Relaxed structures from a DFT study of Mg at the Σ7 (111) twist grain boundary in fcc Cu

They can include metastable forms and reference structures, such as a clean host or a free molecule. Learned potentials proposed many of the starting structures, and made any amorphous part.

A periodic cell (Cu272Mg), relaxed in r2SCAN with the first 42 atoms held:
273
Lattice="10.0342 5.7932 0 -10.0342 5.7932 0 0.9193 1.8469 27.0566" pbc="T T T"
Cu -2.649 2.04 0.041
Cu -4.966 2.892 0.038
Cu 1.723 2.892 0.038
Cu -0.711 3.716 0.015
Cu 5.978 3.716 0.015
Cu -7.898 6.226 0.034
Cu -1.209 6.226 0.034
Cu 5.481 6.226 0.034
Cu -5.994 7.833 0.041
Cu 0.696 7.833 0.041
Cu -1.621 8.685 0.038
Cu 2.634 9.509 0.015
Cu -0.296 1.278 0.087
Cu -3.052 4.601 0.088
Cu 3.637 4.601 0.088
Cu -5.489 5.315 0.107
Cu 1.201 5.315 0.107
Cu 7.89 5.315 0.107
Cu -3.64 7.071 0.087
Cu 3.049 7.071 0.087
Cu 0.293 10.394 0.088
Cu 1.228 2.668 24.914
Cu -2.705 5.989 24.91
Cu 3.984 5.988 24.91
Cu -4.551 7.746 24.891
Cu 2.138 7.746 24.891
Cu 8.828 7.746 24.891
Cu -2.117 8.461 24.914
Cu 4.572 8.461 24.914
Cu 0.64 11.782 24.91
Cu 3.565 3.552 24.982
Cu -0.69 4.374 24.962
Cu -5.063 5.232 24.956
Cu 1.626 5.232 24.956
Cu -6.964 6.836 24.963
Cu -0.274 6.836 24.963
Cu 6.415 6.836 24.963
Cu 0.22 9.345 24.982
Cu 6.91 9.345 24.982
Cu -4.034 10.167 24.962
Cu 2.655 10.167 24.962
Cu -1.718 11.024 24.956
Cu 2.633 1.778 2.119
Cu 0.251 2.622 2.11
Cu -2.138 3.425 2.107
Cu 4.551 3.427 2.107
Cu -4.52 4.256 2.133
Cu 2.169 4.256 2.133
Cu -6.939 5.089 2.114
Cu -0.249 5.088 2.112
Cu 6.44 5.088 2.114
Cu -9.315 5.934 2.13
Cu -2.625 5.934 2.128
Cu 4.065 5.934 2.129
Cu -5.021 6.742 2.132
Cu 1.669 6.741 2.131
Cu 8.358 6.741 2.132
Cu -0.711 7.571 2.117
Cu 5.979 7.57 2.119
Cu -3.094 8.417 2.11
Cu 3.597 8.416 2.11
Cu 1.208 9.22 2.106
Cu -1.176 10.05 2.133
Cu 1.2 1.498 4.182
Cu -1.186 2.32 4.178
Cu -3.573 3.144 4.182
Cu 3.116 3.145 4.182
Cu -5.966 3.979 4.181
Cu 0.722 3.978 4.18
Cu -1.67 4.802 4.175
Cu 5.019 4.803 4.179
Cu -4.056 5.632 4.186
Cu 2.635 5.631 4.187
Cu 9.323 5.631 4.188
Cu -6.448 6.457 4.183
Cu 0.242 6.455 4.179
Cu 6.931 6.456 4.183
Cu -2.144 7.292 4.178
Cu 4.546 7.292 4.182
Cu -4.532 8.116 4.178
Cu 2.16 8.115 4.177
Cu -0.228 8.938 4.18
Cu -2.623 9.773 4.181
Cu 1.675 10.596 4.178
Cu -0.234 1.207 6.245
Cu 1.677 2.861 6.244
Cu -0.716 3.69 6.237
Cu -3.103 4.515 6.241
Cu 3.587 4.516 6.245
Cu -5.49 5.346 6.246
Cu 1.2 5.343 6.243
Cu 7.889 5.345 6.248
Cu -7.881 6.172 6.242
Cu -1.191 6.172 6.234
Cu 5.498 6.173 6.243
Cu -3.578 7.004 6.238
Cu 3.112 7.002 6.243
Cu -5.969 7.827 6.245
Cu 0.723 7.823 6.237
Cu 7.411 7.825 6.245
Cu -1.667 8.657 6.241
Cu 5.022 8.656 6.244
Cu -4.059 9.485 6.242
Cu 2.633 9.485 6.241
Cu 0.243 10.309 6.243
Cu 0.233 2.581 8.3
Cu -2.154 3.403 8.304
Cu 4.538 3.402 8.311
Cu -4.54 4.228 8.307
Cu 2.153 4.222 8.308
Cu -6.925 5.062 8.306
Cu -0.235 5.059 8.296
Cu 6.456 5.063 8.306
Cu -2.625 5.887 8.291
Cu 4.064 5.885 8.301
Cu -5.006 6.719 8.301
Cu 1.68 6.709 8.303
Cu 8.369 6.715 8.313
Cu -7.405 7.538 8.31
Cu -0.713 7.536 8.295
Cu 5.975 7.54 8.308
Cu -3.105 8.377 8.301
Cu 3.582 8.373 8.306
Cu 1.194 9.188 8.296
Cu -1.189 10.023 8.308
Cu 0.72 11.679 8.303
Cu -1.664 4.776 10.347
Cu -2.157 7.262 10.344
Cu 1.174 1.477 10.358
Cu -1.207 2.307 10.376
Cu -3.595 3.108 10.378
Cu 3.1 3.093 10.388
Cu 0.715 3.954 10.364
Cu 5.028 4.773 10.357
Cu -4.047 5.588 10.351
Cu 2.634 5.576 10.36
Cu -6.419 6.43 10.368
Cu 0.256 6.425 10.36
Cu 6.948 6.435 10.373
Cu 4.527 7.262 10.355
Cu -4.531 8.094 10.376
Cu 2.144 8.072 10.371
Cu -0.248 8.883 10.362
Cu -2.621 9.747 10.37
Cu 4.057 9.746 10.377
Cu 1.674 10.547 10.35
Cu -0.703 11.383 10.373
Cu -0.686 3.694 12.444
Cu -3.023 4.446 12.411
Cu 3.65 4.453 12.415
Cu -5.404 5.275 12.45
Cu -1.188 6.196 12.365
Cu 5.5 6.194 12.372
Cu -3.606 6.913 12.402
Cu 3.076 6.889 12.411
Cu 9.689 6.954 12.415
Cu -1.741 8.613 12.449
Cu 2.665 9.39 12.434
Cu 0.235 10.184 12.399
Cu 1.624 2.902 12.453
Cu 1.206 5.33 12.458
Cu 7.896 5.309 12.461
Mg -7.882 6.177 12.529
Cu -5.914 7.846 12.469
Cu 0.711 7.798 12.468
Cu 7.377 7.821 12.477
Cu 4.974 8.616 12.457
Cu -4.02 9.495 12.451
Cu 0.292 1.672 14.637
Cu 2.64 2.433 14.604
Cu -1.739 3.276 14.584
Cu 0.69 4.107 14.572
Cu -3.656 4.99 14.624
Cu 3.036 4.997 14.627
Cu -5.522 6.591 14.582
Cu 1.189 6.61 14.591
Cu 7.884 6.602 14.587
Cu -3.085 7.469 14.634
Cu 3.608 7.481 14.632
Cu -0.709 8.226 14.592
Cu 5.98 8.224 14.607
Cu -5.085 9.077 14.592
Cu 1.592 9.098 14.584
Cu -2.645 9.894 14.572
Cu 4.018 9.909 14.561
Cu -0.284 10.8 14.623
Cu -1.23 5.713 14.662
Cu 5.464 5.715 14.668
Cu 2.123 11.505 14.888
Cu -0.269 3.027 16.669
Cu 2.123 3.839 16.667
Cu -2.185 4.654 16.686
Cu 4.502 4.655 16.689
Cu -6.423 5.485 16.744
Cu 0.23 5.491 16.673
Cu 6.923 5.488 16.672
Cu -4.072 6.331 16.681
Cu 2.611 6.338 16.681
Cu 9.305 6.332 16.685
Cu -1.688 7.144 16.685
Cu 5 7.145 16.688
Cu -5.994 7.966 16.679
Cu 0.692 7.966 16.676
Cu 7.39 7.966 16.675
Cu -3.615 8.815 16.667
Cu 3.073 8.825 16.667
Cu -1.226 9.619 16.66
Cu 5.473 9.619 16.662
Cu -8.384 7.173 16.752
Cu 1.133 10.424 16.764
Cu -3.126 3.55 18.745
Cu 3.557 3.554 18.746
Cu -0.737 4.389 18.744
Cu 5.951 4.386 18.741
Cu 1.656 5.219 18.742
Cu -2.645 6.038 18.748
Cu 4.041 6.041 18.746
Cu -0.26 6.864 18.747
Cu 6.433 6.864 18.743
Cu -4.56 7.696 18.742
Cu 2.129 7.702 18.741
Cu 8.822 7.699 18.742
Cu -2.177 8.522 18.738
Cu 4.517 8.526 18.739
Cu -1.688 11.003 18.739
Cu 1.168 2.745 18.76
Cu -5.017 5.209 18.763
Cu -6.945 6.869 18.773
Cu 0.203 9.334 18.77
Cu 2.61 10.177 18.769
Cu 0.693 11.835 18.775
Cu -1.693 3.274 20.811
Cu 0.699 4.114 20.814
Cu -3.597 4.928 20.82
Cu 3.086 4.933 20.813
Cu -1.217 5.755 20.813
Cu 5.473 5.755 20.809
Cu -5.517 6.589 20.818
Cu 1.169 6.592 20.809
Cu 7.86 6.588 20.806
Cu -3.13 7.413 20.803
Cu 3.562 7.416 20.802
Cu 10.25 7.418 20.814
Cu -7.433 8.246 20.823
Cu -0.749 8.239 20.82
Cu 5.948 8.242 20.811
Cu -5.041 9.067 20.809
Cu 1.648 9.066 20.82
Cu -2.647 9.9 20.806
Cu 4.047 9.9 20.817
Cu -0.261 10.722 20.823
Cu 2.128 11.548 20.827
Cu -0.246 3.006 22.865
Cu 2.136 3.837 22.891
Cu -2.162 4.636 22.887
Cu 4.526 4.638 22.884
Cu 0.217 5.485 22.878
Cu 6.906 5.483 22.875
Cu -4.09 6.311 22.866
Cu 2.598 6.313 22.862
Cu -8.386 7.122 22.873
Cu -1.698 7.12 22.869
Cu 4.994 7.121 22.866
Cu -6.008 7.966 22.884
Cu 0.679 7.965 22.884
Cu 7.371 7.965 22.88
Cu -3.592 8.797 22.861
Cu 3.099 8.797 22.864
Cu -1.211 9.627 22.89
Cu 5.482 9.626 22.89
Cu 1.18 10.43 22.891
Cu 3.563 11.275 22.882
Cu -0.748 12.106 22.866

A periodic cell (Cu272Mg), relaxed in r2SCAN with the first 42 atoms held:
273
Lattice="10.0342 5.7932 0 -10.0342 5.7932 0 0.9193 1.8469 27.0566" pbc="T T T"
Cu -2.649 2.04 0.041
Cu -4.966 2.892 0.038
Cu 1.723 2.892 0.038
Cu -0.711 3.716 0.015
Cu 5.978 3.716 0.015
Cu -7.898 6.226 0.034
Cu -1.209 6.226 0.034
Cu 5.481 6.226 0.034
Cu -5.994 7.833 0.041
Cu 0.696 7.833 0.041
Cu -1.621 8.685 0.038
Cu 2.634 9.509 0.015
Cu -0.296 1.278 0.087
Cu -3.052 4.601 0.088
Cu 3.637 4.601 0.088
Cu -5.489 5.315 0.107
Cu 1.201 5.315 0.107
Cu 7.89 5.315 0.107
Cu -3.64 7.071 0.087
Cu 3.049 7.071 0.087
Cu 0.293 10.394 0.088
Cu 1.228 2.668 24.914
Cu -2.705 5.989 24.91
Cu 3.984 5.988 24.91
Cu -4.551 7.746 24.891
Cu 2.138 7.746 24.891
Cu 8.828 7.746 24.891
Cu -2.117 8.461 24.914
Cu 4.572 8.461 24.914
Cu 0.64 11.782 24.91
Cu 3.565 3.552 24.982
Cu -0.69 4.374 24.962
Cu -5.063 5.232 24.956
Cu 1.626 5.232 24.956
Cu -6.964 6.836 24.963
Cu -0.274 6.836 24.963
Cu 6.415 6.836 24.963
Cu 0.22 9.345 24.982
Cu 6.91 9.345 24.982
Cu -4.034 10.167 24.962
Cu 2.655 10.167 24.962
Cu -1.718 11.024 24.956
Cu 2.633 1.778 2.117
Cu 0.25 2.623 2.109
Cu -2.139 3.426 2.107
Cu 4.552 3.427 2.107
Cu -4.521 4.257 2.133
Cu 2.168 4.257 2.133
Cu -6.939 5.088 2.112
Cu -0.25 5.088 2.113
Cu 6.44 5.089 2.116
Cu -9.315 5.934 2.127
Cu -2.625 5.935 2.128
Cu 4.064 5.933 2.131
Cu -5.02 6.742 2.131
Cu 1.669 6.74 2.132
Cu 8.357 6.741 2.132
Cu -0.711 7.57 2.117
Cu 5.978 7.571 2.12
Cu -3.093 8.417 2.111
Cu 3.597 8.415 2.111
Cu 1.207 9.218 2.106
Cu -1.176 10.049 2.133
Cu 1.199 1.499 4.176
Cu -1.189 2.322 4.178
Cu -3.575 3.146 4.185
Cu 3.116 3.146 4.18
Cu -5.967 3.978 4.179
Cu 0.72 3.979 4.178
Cu -1.672 4.803 4.177
Cu 5.02 4.802 4.181
Cu -4.055 5.633 4.186
Cu 2.634 5.63 4.191
Cu 9.322 5.631 4.186
Cu -6.447 6.457 4.177
Cu 0.241 6.454 4.181
Cu 6.93 6.457 4.186
Cu -2.142 7.293 4.18
Cu 4.545 7.291 4.185
Cu -4.529 8.117 4.178
Cu 2.159 8.112 4.177
Cu -0.228 8.936 4.18
Cu -2.622 9.773 4.184
Cu 1.674 10.594 4.172
Cu -0.238 1.21 6.236
Cu 1.674 2.864 6.236
Cu -0.72 3.695 6.237
Cu -3.104 4.518 6.247
Cu 3.587 4.514 6.248
Cu -5.488 5.346 6.238
Cu 1.198 5.342 6.247
Cu -7.882 6.172 6.226
Cu -1.192 6.172 6.242
Cu 5.497 6.173 6.247
Cu -3.573 7.005 6.24
Cu 3.11 7 6.247
Cu -5.965 7.828 6.238
Cu 0.721 7.82 6.24
Cu 7.409 7.827 6.249
Cu -1.666 8.656 6.246
Cu 5.02 8.656 6.248
Cu -4.057 9.485 6.247
Cu 2.63 9.48 6.234
Cu 0.241 10.306 6.236
Cu 7.889 5.346 6.251
Cu 0.225 2.591 8.287
Cu -2.156 3.405 8.314
Cu 4.539 3.401 8.314
Cu -4.539 4.229 8.311
Cu 2.15 4.223 8.311
Cu -6.922 5.058 8.281
Cu -0.238 5.062 8.308
Cu 6.455 5.062 8.312
Cu -2.623 5.887 8.305
Cu 4.062 5.884 8.306
Cu -4.996 6.719 8.291
Cu 1.677 6.708 8.312
Cu 8.367 6.718 8.315
Cu -7.403 7.542 8.284
Cu -0.716 7.536 8.309
Cu 5.973 7.54 8.312
Cu -3.104 8.376 8.31
Cu 3.579 8.372 8.309
Cu 1.19 9.181 8.291
Cu -1.191 10.02 8.309
Cu 0.715 11.677 8.277
Cu 1.158 1.492 10.289
Cu -6.398 6.435 10.306
Cu 1.673 10.538 10.299
Cu -1.203 2.299 10.391
Cu -3.592 3.104 10.385
Cu 3.096 3.094 10.384
Cu 0.714 3.952 10.375
Cu -1.664 4.775 10.368
Cu 5.024 4.773 10.365
Cu -4.05 5.586 10.37
Cu 2.634 5.579 10.368
Cu 0.254 6.427 10.378
Cu 6.947 6.431 10.379
Cu -2.161 7.263 10.366
Cu 4.526 7.262 10.362
Cu -4.538 8.092 10.389
Cu 2.145 8.08 10.384
Cu -0.247 8.891 10.381
Cu -2.623 9.746 10.377
Cu 4.061 9.746 10.374
Cu -0.708 11.378 10.364
Cu -7.875 6.198 12.163
Cu -3.054 4.447 12.42
Cu 3.638 4.434 12.421
Cu -1.193 6.197 12.388
Cu 5.5 6.197 12.382
Cu -3.628 6.917 12.422
Cu 3.065 6.911 12.416
Cu 9.779 6.9 12.42
Cu -4.033 9.474 12.445
Cu 0.318 10.241 12.412
Cu 1.614 2.812 12.46
Cu -0.687 3.679 12.46
Cu -5.494 5.317 12.472
Cu 1.218 5.297 12.461
Cu 7.911 5.306 12.464
Cu -5.992 7.798 12.488
Cu 0.714 7.804 12.476
Cu 7.413 7.812 12.479
Cu -1.717 8.634 12.462
Cu 4.971 8.629 12.454
Cu 2.662 9.473 12.45
Mg 2.119 11.524 14.521
Cu 2.643 2.514 14.619
Cu -1.765 3.297 14.595
Cu 0.685 4.113 14.582
Cu -3.636 4.992 14.642
Cu 3.045 5.016 14.633
Cu -5.432 6.632 14.603
Cu 1.176 6.576 14.593
Cu 7.867 6.596 14.59
Cu -3.053 7.468 14.644
Cu 3.62 7.458 14.64
Cu -0.708 8.208 14.608
Cu 5.992 8.201 14.601
Cu 1.602 9.007 14.593
Cu -5.082 9.086 14.589
Cu -2.681 9.883 14.573
Cu 4.096 9.855 14.581
Cu -0.373 10.743 14.627
Cu 0.205 1.728 14.652
Cu -1.225 5.712 14.685
Cu 5.463 5.714 14.678
Cu -0.271 3.034 16.688
Cu 2.12 3.845 16.68
Cu -2.182 4.654 16.707
Cu 4.502 4.654 16.696
Cu -6.442 5.487 16.684
Cu 0.231 5.492 16.691
Cu 6.923 5.483 16.679
Cu -4.069 6.327 16.699
Cu 2.61 6.339 16.689
Cu 9.309 6.325 16.676
Cu -1.687 7.141 16.705
Cu 5.004 7.144 16.696
Cu -8.383 7.163 16.701
Cu -5.999 7.965 16.677
Cu 0.693 7.963 16.689
Cu 7.392 7.963 16.682
Cu -3.619 8.81 16.674
Cu 3.077 8.825 16.664
Cu -1.23 9.611 16.674
Cu 5.481 9.616 16.676
Cu 1.15 10.439 16.694
Cu 5.952 4.385 18.746
Cu -6.948 6.864 18.749
Cu 6.433 6.863 18.749
Cu -4.563 7.697 18.746
Cu 2.13 7.703 18.745
Cu 8.822 7.695 18.744
Cu -2.177 8.523 18.749
Cu 4.516 8.524 18.742
Cu 2.607 10.18 18.744
Cu -1.687 11.005 18.742
Cu 0.698 11.832 18.75
Cu 1.172 2.738 18.756
Cu -3.127 3.548 18.755
Cu 3.559 3.552 18.75
Cu -0.735 4.388 18.758
Cu -5.028 5.208 18.754
Cu 1.657 5.217 18.752
Cu -2.647 6.037 18.762
Cu 4.042 6.04 18.752
Cu -0.259 6.866 18.759
Cu 0.21 9.344 18.756
Cu -1.694 3.272 20.816
Cu 0.7 4.11 20.817
Cu -3.602 4.928 20.822
Cu 3.087 4.93 20.817
Cu -1.216 5.755 20.82
Cu 5.473 5.754 20.813
Cu -5.52 6.588 20.811
Cu 1.17 6.591 20.814
Cu 7.859 6.589 20.809
Cu -3.129 7.414 20.809
Cu 3.561 7.415 20.806
Cu 10.252 7.414 20.807
Cu -7.431 8.242 20.817
Cu -0.745 8.243 20.82
Cu 5.946 8.241 20.816
Cu -5.039 9.067 20.813
Cu 1.649 9.069 20.813
Cu -2.646 9.902 20.81
Cu 4.042 9.9 20.81
Cu -0.259 10.725 20.816
Cu 2.128 11.547 20.813
Cu -0.245 3.004 22.864
Cu 2.137 3.834 22.891
Cu -2.164 4.636 22.889
Cu 4.526 4.637 22.886
Cu 0.218 5.484 22.881
Cu 6.907 5.483 22.877
Cu -4.092 6.312 22.866
Cu 2.598 6.312 22.865
Cu -8.385 7.12 22.869
Cu -1.697 7.121 22.871
Cu 4.993 7.12 22.868
Cu -6.009 7.965 22.883
Cu 0.68 7.966 22.883
Cu 7.369 7.965 22.883
Cu -3.591 8.798 22.863
Cu 3.098 8.797 22.863
Cu -1.21 9.629 22.89
Cu 5.479 9.627 22.89
Cu 1.181 10.431 22.886
Cu 3.562 11.275 22.878
Cu -0.747 12.106 22.864

A periodic cell (Cu272Mg), relaxed in r2SCAN with the first 42 atoms held:
273
Lattice="10.0342 5.7932 0 -10.0342 5.7932 0 0.9193 1.8469 27.0566" pbc="T T T"
Cu -2.649 2.04 0.041
Cu -4.966 2.892 0.038
Cu 1.723 2.892 0.038
Cu -0.711 3.716 0.015
Cu 5.978 3.716 0.015
Cu -7.898 6.226 0.034
Cu -1.209 6.226 0.034
Cu 5.481 6.226 0.034
Cu -5.994 7.833 0.041
Cu 0.696 7.833 0.041
Cu -1.621 8.685 0.038
Cu 2.634 9.509 0.015
Cu -0.296 1.278 0.087
Cu -3.052 4.601 0.088
Cu 3.637 4.601 0.088
Cu -5.489 5.315 0.107
Cu 1.201 5.315 0.107
Cu 7.89 5.315 0.107
Cu -3.64 7.071 0.087
Cu 3.049 7.071 0.087
Cu 0.293 10.394 0.088
Cu 1.228 2.668 24.914
Cu -2.705 5.989 24.91
Cu 3.984 5.988 24.91
Cu -4.551 7.746 24.891
Cu 2.138 7.746 24.891
Cu 8.828 7.746 24.891
Cu -2.117 8.461 24.914
Cu 4.572 8.461 24.914
Cu 0.64 11.782 24.91
Cu 3.565 3.552 24.982
Cu -0.69 4.374 24.962
Cu -5.063 5.232 24.956
Cu 1.626 5.232 24.956
Cu -6.964 6.836 24.963
Cu -0.274 6.836 24.963
Cu 6.415 6.836 24.963
Cu 0.22 9.345 24.982
Cu 6.91 9.345 24.982
Cu -4.034 10.167 24.962
Cu 2.655 10.167 24.962
Cu -1.718 11.024 24.956
Cu 2.641 1.79 2.119
Cu 0.259 2.636 2.109
Cu -2.13 3.44 2.107
Cu 4.56 3.439 2.107
Cu -4.513 4.27 2.133
Cu 2.177 4.268 2.132
Cu -6.932 5.102 2.114
Cu -0.243 5.101 2.114
Cu 6.447 5.102 2.115
Cu -9.308 5.946 2.128
Cu -2.618 5.947 2.13
Cu 4.072 5.946 2.127
Cu -5.014 6.754 2.134
Cu 1.675 6.754 2.131
Cu 8.365 6.755 2.131
Cu -0.705 7.584 2.119
Cu 5.986 7.585 2.117
Cu -3.086 8.429 2.111
Cu 3.603 8.43 2.108
Cu 1.213 9.232 2.106
Cu -1.17 10.063 2.134
Cu 1.214 1.521 4.179
Cu -1.17 2.348 4.177
Cu -3.557 3.172 4.181
Cu 3.131 3.168 4.181
Cu -5.953 4.005 4.179
Cu 0.737 4.003 4.178
Cu -1.655 4.829 4.18
Cu 5.034 4.827 4.177
Cu -4.042 5.657 4.191
Cu 2.648 5.656 4.182
Cu 9.335 5.658 4.187
Cu -6.434 6.481 4.186
Cu 0.255 6.482 4.182
Cu 6.946 6.483 4.181
Cu -2.131 7.317 4.184
Cu 4.56 7.318 4.175
Cu -4.517 8.14 4.182
Cu 2.172 8.141 4.173
Cu -0.217 8.964 4.182
Cu -2.609 9.798 4.184
Cu 1.687 10.622 4.177
Cu -0.214 1.246 6.243
Cu -2.597 2.074 6.241
Cu 1.696 2.893 6.238
Cu -0.69 3.73 6.243
Cu -3.08 4.555 6.247
Cu 3.608 4.55 6.237
Cu -5.47 5.382 6.249
Cu 1.22 5.381 6.239
Cu 7.908 5.384 6.248
Cu -7.861 6.208 6.244
Cu -1.17 6.211 6.245
Cu 5.521 6.211 6.234
Cu -3.559 7.04 6.248
Cu 3.131 7.04 6.23
Cu -5.947 7.863 6.249
Cu 0.74 7.866 6.239
Cu -1.649 8.694 6.248
Cu 5.045 8.695 6.236
Cu -4.039 9.522 6.247
Cu 2.65 9.524 6.235
Cu 0.258 10.35 6.241
Cu 0.265 2.626 8.307
Cu -2.116 3.457 8.31
Cu 4.564 3.453 8.314
Cu -4.508 4.275 8.308
Cu 2.175 4.261 8.287
Cu -6.898 5.11 8.307
Cu -0.203 5.112 8.309
Cu 6.482 5.113 8.308
Cu -2.597 5.937 8.305
Cu 4.094 5.934 8.279
Cu -4.984 6.764 8.315
Cu 1.703 6.765 8.288
Cu 8.396 6.766 8.312
Cu -7.376 7.585 8.311
Cu -0.685 7.591 8.312
Cu 6.015 7.593 8.292
Cu -3.082 8.422 8.312
Cu 3.611 8.426 8.283
Cu 1.212 9.257 8.294
Cu -1.17 10.071 8.311
Cu 0.743 11.731 8.304
Cu 2.658 5.612 10.295
Cu 4.589 7.33 10.304
Cu 2.162 8.178 10.32
Cu 1.221 1.527 10.365
Cu -1.162 2.359 10.384
Cu -3.542 3.171 10.377
Cu 3.136 3.161 10.388
Cu 0.75 4.002 10.374
Cu -1.622 4.844 10.365
Cu 5.06 4.845 10.362
Cu -4.022 5.644 10.364
Cu -6.398 6.49 10.38
Cu 0.302 6.492 10.381
Cu 6.984 6.492 10.379
Cu -2.122 7.321 10.362
Cu -4.511 8.155 10.386
Cu -0.213 8.961 10.387
Cu -2.599 9.803 10.377
Cu 4.093 9.802 10.368
Cu 1.713 10.638 10.364
Cu -0.681 11.438 10.368
Cu 3.096 6.993 12.194
Cu -2.994 4.531 12.417
Cu 3.691 4.553 12.419
Cu -7.831 6.27 12.4
Cu -1.132 6.28 12.4
Cu 5.529 6.299 12.397
Cu -3.586 6.995 12.397
Cu 9.795 6.988 12.403
Cu -1.678 8.703 12.447
Cu 5.021 8.718 12.437
Cu 0.344 10.318 12.419
Cu 1.669 2.909 12.46
Cu -0.656 3.754 12.454
Cu -5.433 5.364 12.457
Cu 1.276 5.356 12.467
Cu 7.938 5.359 12.468
Cu -5.941 7.88 12.48
Cu 0.773 7.866 12.49
Cu 7.45 7.874 12.477
Cu 2.685 9.525 12.461
Cu -4.01 9.552 12.46
Mg 3.564 7.392 14.525
Cu 2.601 2.338 14.605
Cu -1.736 3.237 14.59
Cu 0.659 4.045 14.578
Cu -3.692 4.934 14.634
Cu 1.082 6.525 14.609
Cu -5.527 6.58 14.592
Cu 7.849 6.568 14.598
Cu -0.752 8.152 14.597
Cu 6.001 8.19 14.596
Cu -5.099 9.017 14.587
Cu 1.527 9.07 14.594
Cu -2.651 9.83 14.571
Cu 4.013 9.914 14.576
Cu -0.36 10.739 14.636
Cu 0.234 1.617 14.667
Cu 2.976 4.844 14.653
Cu -1.293 5.644 14.658
Cu 5.485 5.607 14.653
Cu -3.111 7.407 14.66
Cu 2.067 11.457 14.667
Cu -0.298 2.973 16.685
Cu 2.085 3.767 16.688
Cu -2.221 4.605 16.696
Cu 4.476 4.617 16.685
Cu 0.19 5.431 16.684
Cu 6.907 5.439 16.68
Cu -6.488 5.454 16.68
Cu -4.109 6.283 16.69
Cu 2.567 6.263 16.704
Cu 9.273 6.283 16.698
Cu -8.403 7.096 16.707
Cu -1.71 7.092 16.696
Cu 4.993 7.087 16.697
Cu -6.017 7.932 16.682
Cu 0.679 7.921 16.674
Cu 7.366 7.924 16.686
Cu -3.636 8.774 16.673
Cu 3.043 8.784 16.683
Cu -1.241 9.568 16.67
Cu 5.431 9.565 16.66
Cu 1.13 10.411 16.704
Cu -3.155 3.515 18.749
Cu 3.539 3.521 18.75
Cu 5.931 4.351 18.744
Cu -5.055 5.175 18.742
Cu -0.277 6.829 18.749
Cu -4.579 7.664 18.744
Cu 2.11 7.662 18.747
Cu -2.193 8.487 18.742
Cu 4.495 8.486 18.742
Cu 0.197 9.308 18.75
Cu -1.707 10.965 18.748
Cu 1.148 2.693 18.755
Cu -0.763 4.349 18.752
Cu 1.628 5.171 18.759
Cu -2.67 6.003 18.752
Cu 4.02 6.003 18.753
Cu -6.965 6.834 18.754
Cu 6.416 6.826 18.757
Cu 8.797 7.66 18.753
Cu 2.587 10.15 18.756
Cu 0.676 11.797 18.761
Cu -1.711 3.249 20.816
Cu 0.682 4.083 20.817
Cu -3.618 4.906 20.815
Cu 3.072 4.907 20.818
Cu -1.231 5.731 20.815
Cu 5.458 5.729 20.814
Cu -5.532 6.565 20.81
Cu 1.155 6.567 20.812
Cu 7.846 6.563 20.815
Cu -3.142 7.39 20.806
Cu 3.547 7.391 20.807
Cu 10.236 7.39 20.813
Cu -7.446 8.22 20.818
Cu -0.757 8.218 20.815
Cu 5.932 8.217 20.815
Cu -5.054 9.043 20.812
Cu 1.636 9.044 20.814
Cu -2.661 9.876 20.809
Cu 4.031 9.876 20.809
Cu -0.272 10.698 20.819
Cu 2.115 11.526 20.819
Cu -0.254 2.992 22.866
Cu 2.128 3.823 22.89
Cu -2.172 4.625 22.887
Cu 4.518 4.625 22.887
Cu 0.209 5.472 22.879
Cu 6.899 5.47 22.878
Cu -4.098 6.3 22.864
Cu 2.591 6.3 22.866
Cu -8.393 7.109 22.871
Cu -1.704 7.109 22.869
Cu 4.986 7.108 22.869
Cu -6.016 7.952 22.883
Cu 0.673 7.953 22.883
Cu 7.362 7.952 22.884
Cu -3.598 8.785 22.862
Cu 3.092 8.786 22.863
Cu -1.217 9.615 22.889
Cu 5.473 9.615 22.889
Cu 1.174 10.418 22.888
Cu 3.556 11.264 22.878
Cu -0.754 12.092 22.867
